Simulation summary

a SrAg$_{2}$Sn$_{2}$(1 0 0) slab (space group I4/mmm) (9.2 Å slab) was studied in DFT (PBE), where its γ$_{surf}$ equals 0.65 J m-2.
Within DFT (r2SCAN), the (010) surface of β-AuSe (space group C2/m) (7.5 Å film) (remark: doubtful: it includes the strain energy of another functional's geometry) is found to have a γ$_{surf}$ of 0.85 J m-2.
Within SevenNet-0 (machine-learned potential), an ordered Sn$_{0.5}$Si$_{0.5}$O$_{2}$(1 1 0) slab (space group C222$_{1}$) (15.8 Å slab) is found to have a γ$_{surf}$ of 0.50 J m-2.
Within DFT (PBEsol), a ScNbC$_{2}$(11-20) slab (space group R-3m) (6.4 Å slab) is found to have a γ$_{surf}$ of 3.10 J m-2.